reaction Me-amd* → CH3CNCH3* + CH3N* on Al-terminated RuAl(100), Me-amd: N,N'-dimethylacetamidinate
functional: r2SCAN+rVV10//rev-vdW-DF2
remark: the same calculation in rev-vdW-DF2 missed its lab check
intrinsic activation energy of the surface step, from the adsorbed reactant: 1.43 eV

the reaction (CH3)2NNH2* → CH3N(CH3)NH* + H* on N-terminated ε-TaN(10-11)
functional: RPBE//rev-vdW-DF2
intrinsic activation energy of the surface step, from the adsorbed reactant: 0.44 eV
transition-state energy relative to the gas-phase reactant: -0.46 eV

the reaction AlH2(CH2CHCH2)* → AlH(CH2CHCH2)* + H* on Al/Ir-terminated IrAl(110)
functional: RPBE//rev-vdW-DF2
remark: a bond is so stretched that an adsorbate may be little more than its pieces; the top lies below the separated reactants or products
intrinsic activation energy of the surface step, from the adsorbed reactant: 0.12 eV

reaction Ir(EtCp)(chd)* → Ir(cyclo[C(CHCH3)CHCHCHCH])(chd)* + H* on Ir(111) precovered with 1.2 (EtCp) per nm², 1.61 nm² cell, chd: 1,3-cyclohexadiene
functional: optB88-vdW//rev-vdW-DF2
remark: the same calculation in rev-vdW-DF2 missed its lab check on clean surfaces' barriers
intrinsic activation energy of the surface step, from the adsorbed reactant: 0.83 eV
ΔΔE_TS (covered − clean, each vs. gas phase): 0.30 eV

Mo(C6H6)(CO)2* → Mo(CO)2* + C6H6* on Mo(110)
functional: RPBE//rev-vdW-DF2
remark: a much lower path may exist; DFT didn't follow the whole path
intrinsic activation energy of the surface step, from the adsorbed reactant: 2.90 eV

the reaction COOH* → CO* + OH* on Si-terminated hexagonal MoSi2(10-11)
functional: optB88-vdW//rev-vdW-DF2
remark: the same calculation in rev-vdW-DF2 missed its lab check; the surface itself rearranges
intrinsic activation energy of the surface step, from the adsorbed reactant: 0.91 eV

reaction Ni(CH2CHCH)(Cp)* → Ni(Cp)* + CH2CHCH* on Ni(111)
functional: r2SCAN+rVV10//rev-vdW-DF2
remark: the same calculation in rev-vdW-DF2 missed its lab check
intrinsic activation energy of the surface step, from the adsorbed reactant: 0.18 eV

the reaction C2H2* → 2 CH* on Si-terminated CoSi2(111)
functional: RPBE//rev-vdW-DF2
remark: the saddle has no imaginary mode on a rigid slab
intrinsic activation energy of the surface step, from the adsorbed reactant: 1.97 eV
transition-state energy relative to the gas-phase reactant: 0.13 eV

the reaction Al(N(CH3)2)(acac)* → Al(acac)* + N(CH3)2* on Al-terminated θ-CuAl2(001), acac: acetylacetonate
functional: optB88-vdW//rev-vdW-DF2
remark: the same calculation in rev-vdW-DF2 missed its lab check
intrinsic activation energy of the surface step, from the adsorbed reactant: 1.22 eV

the reaction RuH(PF2)(PF3)* → RuH(PF3)* + PF2* on Ru(0001)
functional: optB88-vdW//rev-vdW-DF2
remark: the same calculation in rev-vdW-DF2 missed its lab check; the barrier may be too low, as DFT didn't follow the whole path; an earlier saddle may be higher
intrinsic activation energy of the surface step, from the adsorbed reactant: 0.72 eV

cyclo[CH(O)CH2CH2CHCHCH2CH2CH]* → cod* + O* on Cu(111), cod: 1,5-cyclooctadiene
functional: rev-vdW-DF2
remark: this method missed its lab check
intrinsic activation energy of the surface step, from the adsorbed reactant: 0.75 eV

WOF4(ads) → WOF3(ads) + F(ads) on the W(110) surface
functional: RPBE//rev-vdW-DF2
intrinsic activation energy of the surface step, from the adsorbed reactant: 0.07 eV
transition-state energy relative to the gas-phase reactant: -1.38 eV

dissociation of adsorbed SiHN(CH3)2 into adsorbed N(CH3)2 and SiH on Si-terminated C49 TiSi2(021) (lattice parameters a < c < b)
functional: optB88-vdW//rev-vdW-DF2
remark: the same calculation in rev-vdW-DF2 missed its lab check
intrinsic activation energy of the surface step, from the adsorbed reactant: 0.25 eV

the reaction CCHCHCHCCHC* → CHCCHCHCHC* + C* on Rh(211)
functional: RPBE//rev-vdW-DF2
intrinsic activation energy of the surface step, from the adsorbed reactant: 1.27 eV

reaction SiCl* → Cl* + Si* on Sc/Si-terminated ScSi(010) (axes c < a < b)
functional: optB88-vdW//rev-vdW-DF2
remark: the same calculation in rev-vdW-DF2 missed its lab check; a bond is so stretched that an adsorbate may be little more than its pieces
intrinsic activation energy of the surface step, from the adsorbed reactant: 0.00 eV

the reaction CNH* → CN* + H* on Co(0001)
functional: optB88-vdW//rev-vdW-DF2
remark: the same calculation in rev-vdW-DF2 missed its lab check
intrinsic activation energy of the surface step, from the adsorbed reactant: 0.80 eV

the reaction HCO* → CH* + O* on Ni/Si-terminated NiSi(010) (axes b < a < c)
functional: r2SCAN+rVV10//rev-vdW-DF2
remark: the same calculation in rev-vdW-DF2 missed its lab check
intrinsic activation energy of the surface step, from the adsorbed reactant: 1.12 eV

surface step RuH(PF3)3(ads) → Ru(PF3)3(ads) + H(ads) on CsCl-structured RuSi(110) with mixed Ru/Si termination
functional: rev-vdW-DF2
remark: this method missed its lab check
intrinsic activation energy of the surface step, from the adsorbed reactant: 1.06 eV

splitting of surface-bound NH2N into surface-bound NH2 and one nitrogen adatom on the (001) face of beta-Mo2N terminated by molybdenum and nitrogen
functional: RPBE//rev-vdW-DF2
intrinsic activation energy of the surface step, from the adsorbed reactant: 0.21 eV

reaction Si2* → 2 Si* on Al-terminated Al3Ta(110)
functional: rev-vdW-DF2
remark: this method missed its lab check; the top lies below the separated reactants or products
intrinsic activation energy of the surface step, from the adsorbed reactant: 0.71 eV

SiCl3OH* → SiCl3* + OH* on Si-terminated Mo5Si3(110)
functional: optB88-vdW//rev-vdW-DF2
remark: the same calculation in rev-vdW-DF2 missed its lab check; the saddle is mainly another motion than the bond's breaking
intrinsic activation energy of the surface step, from the adsorbed reactant: 0.75 eV
transition-state energy relative to the gas-phase reactant: 0.15 eV

*CH3CH(CH3)NCHCNCH(CH3)CH3 → *CH3CH(CH3)NCCHNC(CH3)CH3 + *H on the Co/Si-terminated CoSi(100) facet
functional: rev-vdW-DF2
remark: this method missed its lab check
intrinsic activation energy of the surface step, from the adsorbed reactant: 0.86 eV

scission of TiBr* into Ti* and Br* on a TiN(100) surface exposing both N and Ti
functional: rev-vdW-DF2
remark: this method missed its lab check
intrinsic activation energy of the surface step, from the adsorbed reactant: 0.97 eV

the reaction NiCp(NO)* → Ni(Cp)* + NO* on Ni-terminated δ-Ni2Si(100) (axes b < a < c)
functional: rev-vdW-DF2
remark: this method missed its lab check
intrinsic activation energy of the surface step, from the adsorbed reactant: 0.61 eV
transition-state energy relative to the gas-phase reactant: -2.33 eV